Calculated properties

Mn3FeB4 (Pm), Pt substituting for Fe, 1 in 4 / r²SCAN / density of states within about 0.4 eV of the Fermi energy: 0.385 states/eV per atom / spin polarisation of the electronic states near the Fermi level: -4.98 % / total spin magnetic moment of the cell: 32.25 Bohr magnetons / largest atomic spin magnetic moment: 2.443 Bohr magnetons
Ni5PdGe3 (#38) / SOGGA / density of states within about 0.4 eV of the Fermi energy: 0.487 states/eV per atom / excess enthalpy over a mechanical mixture of P-62m Pd2Ge and P-62m Ni2Ge: 39.19 meV/atom